## 4H-silicon carbide in P63mc, #186, F interstitial neighboring a substitutional Sc impurity at the Si site, 4H polytype, charge -1, spin 1/2, on the quasi-cubic site of Si, about C1 symmetry, nucleus: Si with 4 C at 1.87 to 1.91 Å, 1.89 Å from the atom with the most spin
DFT-HSE06 results
remark: this charge is never the stable one; the isotropic part lacks core polarization
isotropic ²⁹Si hyperfine coupling a: 27.2 MHz
axial ²⁹Si hyperfine coupling b (A∥ = a + 2b): 0.72 MHz

## diamond cubic Si in Fd-3m, Pt on Si's site next to Zn on Si's site, charge -1, spin 1/2, about Cs symmetry, nucleus: Si with 4 Si at 2.35 to 2.36 Å, 5.9 Å from the atom with the most spin, mean of 2 alike
DFT-HSE06 results
remark: sensitive to the k-mesh; the isotropic part lacks core polarization
isotropic ²⁹Si hyperfine coupling a: -24.3 MHz
axial ²⁹Si hyperfine coupling b (A∥ = a + 2b): -3.51 MHz